formula & system & method & remark & spacing between the facing atomic planes of layers 1 and 2 (from the bottom) [Å] & spacing between the facing atomic planes of layers 2 and 3 (from the bottom) [Å] & spacing between the facing atomic planes of layers 3 and 4 (from the bottom) [Å] & spacing between the facing atomic planes of layers 4 and 5 (from the bottom) [Å] & spacing between the facing atomic planes of layers 5 and 6 (from the bottom) [Å] \\
\hline
a 6-layer stack of MoS2 in AbA CaC AbA BcB AbA BcB stacking & sites lettered from the bottom, anions in capitals & DFT-LDA & not checked against measurements & 2.892 & 2.897 & 2.896 & 2.897 & 2.892 \\